DFT results

compound, space group, functional, formation enthalpy [eV per atom]
Rb2VF6, I4/mmm, PBE, -2.94
YCo2B6, No. 51, PBE, -0.44
LiSrCaAu, No. 216, r2SCAN, -0.37
Eu2ZnO2Cl4, No. 115, r2SCAN, -2.37
Rb2Hg3S4, Ibam, r2SCAN, -0.70
Sr4Cr2W2O11, I4/mmm, r2SCAN, -2.67
Sr2FeO4, Cmce, r²SCAN+U+rVV10, -2.54
Mn2FePd3Sb3, Imm2, r2SCAN, -0.35
LaRh4B4, No. 86, r2SCAN, -0.65
NiRhF7, No. 2, r²SCAN+U, -1.78
NiMn(PO4)F, No. 15, PBE+U, -2.30
SmPd3Tl5, No. 38, r2SCAN, -0.29